Simulation summary

[r2SCAN] CrSnO2 in P63/mmc, +0.75% biaxial strain in the (11-20) plane: magnetic moment = 0.7 μB/atom
[AM05] MnIn₂ in P4/mmm: magnetic moment = 0.9 μB/atom
[r2SCAN] MgRhNi₂C in P4/mmm, on the lattice of MgCoNi2C: magnetic moment = 0.0 μB/atom
[HSE06] Gd₂Cu₂GeSn in P6̄m2: magnetic moment = 2.4 μB/atom